At the rev-vdW-DF2 level, MoOCl4* + H* → MoOCl3* + HCl* on Mo(321) (10.8 H/nm² precoverage) (lateral cell area: 1.11 nm²) (remark: this method missed its lab check on clean surfaces' barriers; it may split as it lands; close to its periodic image, so may depend on the cell's size; the path's real top is probably higher; only an estimate, as no saddle converged; further bonds break past the saddle) shows an activation barrier from the separately adsorbed reactants of 0.97 eV.
At the rev-vdW-DF2 level, the reaction Rh(C2H4)2(Cp)* + O* → Rh(C2H4)2* + cyclo[CH(O)CHCHCHCH]* on Rh(100) (remark: this method missed its lab check; an adsorbate's ring lies on the surface, and has nearly left its metal; the saddle is only one stage's, and another may be higher; DFT didn't follow the whole path) shows an activation barrier from the separately adsorbed reactants of 1.30 eV.
At the optB88-vdW//rev-vdW-DF2 level, the surface reaction of adsorbed AlH(CH3)2I with adsorbed Cu, giving adsorbed AlH(CH3)I and Cu(CH3), on the mixed Al/Cu-terminated (101) face of θ-CuAl2 (remark: the same calculation in rev-vdW-DF2 missed its lab check; a bond is so stretched that an adsorbate may be little more than its pieces; the barrier may be far too high, as the path may not begin at the reactant's lowest pose; only an estimate, as no saddle converged; further bonds break past the saddle) shows an activation barrier from the separately adsorbed reactants of 1.04 eV.
According to RPBE//rev-vdW-DF2, the surface step CHCCCHO* + O* → CHCCCO* + OH* on the (100) face of iridium has an activation barrier from the separately adsorbed reactants of 0.83 eV.
According to rev-vdW-DF2, the surface step NH3* + I* → NH2* + HI* on the (110) face of tungsten (remark: this method missed its lab check; a lower path, on which other bonds change too, may exist) has an activation barrier from the separately adsorbed reactants of 2.13 eV.
According to rev-vdW-DF2, the reaction Ru(PhEt)(chd)* + O* → Ru(cyclo[CH2CHCHCHCHCH])(PhEt)* + OH* on Ru(10-11) (PhEt: ethylbenzene, chd: 1,3-cyclohexadiene) (remark: this method missed its lab check; an adsorbed state has a lower form, perhaps behind a barrier; a lower path, on which other bonds change too, may exist) has an activation barrier from the separately adsorbed reactants of 2.08 eV.
According to RPBE//rev-vdW-DF2, the reaction ZrCp2Cl2* + AlCl3* → ZrCp2Cl* + AlCl4* on Al-terminated D023-ZrAl3(110) (remark: a lower minimum lies just before the saddle; only an estimate, as no saddle converged; further bonds break past the saddle) has an activation barrier from the separately adsorbed reactants of 0.76 eV.
According to rev-vdW-DF2, *HfNF3 + *H → *HfNF2 + *HF on the mixed Hf/N-terminated HfN(100) surface (remark: this method missed its lab check; a much lower path may exist; the saddle is mainly another motion than the bond's breaking; a reactant or product has no intact minimum) has an activation barrier from the separately adsorbed reactants of 3.33 eV.
At the r²SCAN+rVV10//rev-vdW-DF2 level, the surface step CCHCHO* + O* → CCHCO* + OH* on the (111) face of platinum (remark: the same calculation in rev-vdW-DF2 missed its lab check) shows an activation barrier from the separately adsorbed reactants of 1.55 eV.